First-principles data

KSi3As3 [Pbam], (010) face by r²SCAN -> surface formation energy 0.31 J/m2
In2IrSr [Cmcm], (041) face by r²SCAN -> surface formation energy 0.88 J/m2
CuSiAsTe [R3m], (11-20) face by RPBE -> surface formation energy 0.12 J/m2
GaFe4Y3O12 [I-42d], (001) face by r²SCAN+U (remark: may be polar) -> surface formation energy 1.45 J/m2
Ga4PtCa [Cmcm], (112) face by r²SCAN+rVV10 -> surface formation energy 1.13 J/m2
CuDyBaTe3 [Cmcm], (010) face by r²SCAN -> surface formation energy 0.47 J/m2
antipovite (Cu5O10P2), (111) face by r²SCAN+U+rVV10 -> surface formation energy 0.81 J/m2
HgAg2SiSeS3 [Pc], (230) face by r²SCAN+rVV10 (remark: perhaps lowered by a distortion) -> surface formation energy 0.37 J/m2
GaZnZr6 [Pm-3], (210) face by r²SCAN -> surface formation energy 1.84 J/m2
Y4BaSi5O17 [P2_1/m], (001) face by r²SCAN -> surface formation energy 1.26 J/m2
Mo7W24Sc [Fm-3m], (331) face by r²SCAN -> surface formation energy 3.52 J/m2
Ir3Zn [P63/mmc], (11-20) surface by r²SCAN -> surface formation energy 2.06 J/m2
Co3Mn4 [R-3], (02-21) face by r²SCAN -> surface formation energy 2.49 J/m2
Cr3GeC [Cmcm], (130) face by r²SCAN -> surface formation energy 1.51 J/m2
PtNb3 [Fm-3m], (110) face by r²SCAN -> surface formation energy 2.17 J/m2
orthorhombic CoLa2O4 [Cmce], (100) face by r²SCAN (remark: may be polar) -> surface formation energy 1.70 J/m2
SnInZr [Cmcm], (151) face by r²SCAN -> surface formation energy 1.06 J/m2
Zr9O2N4 [P-3c1], (01-14) face by GGA-PBEsol -> surface formation energy 2.21 J/m2
In3AsP2 [Cc], (33-1) face by r²SCAN+rVV10 -> surface formation energy 0.79 J/m2
Pb2Rb2Te3 [Pnma], (410) face by r²SCAN+rVV10 (remark: perhaps lowered by a distortion) -> surface formation energy 0.28 J/m2
W7Mo5 [Cmmm], (201) surface by r²SCAN -> surface formation energy 3.33 J/m2
Mn3Mg2O7 [P-1], (10-1) face by r²SCAN -> surface formation energy 0.99 J/m2
CaB4 [P4/mbm], (211) face by r²SCAN -> surface formation energy 2.01 J/m2
CdGa2SnO6 [R3], (0001) surface by r²SCAN (remark: may be polar) -> surface formation energy 1.37 J/m2